Computed values

Within r²SCAN+rVV10, a Bi1 Th1(211) slab in Pm-3m is found to have a work function of 3.70 eV. a Ge4 Ni3 Pd1(210) slab in P2_1/m (nonmagnetic calculation) was studied in r²SCAN, where its work function equals 4.92 eV. Within r²SCAN, a ThCr2Si2-type SrRh2As2(105) slab is found to have a work function of 3.27 eV. Within r²SCAN, an Ir1 Mn3 Sc2(20-1) slab in C2/m is found to have a work function of 3.13 eV.